DFT results

tetragonal dimanganese boride (I4/mcm)
functional: r2SCAN+D3
magnetic moment: 0.0 μB per atom

Ba2GdInTe5 (Cmc2_1)
functional: revPBE+D3
remark: in its own antiferromagnetic order
magnetic moment: 0.0 μB per atom

Yb2Ti2O7 (Fd-3m)
functional: r2SCANh
magnetic moment: 0.2 μB per atom

kosmochlor (NaCrSi2O6)
functional: revTPSS
remark: in its own antiferromagnetic order
magnetic moment: 0.0 μB per atom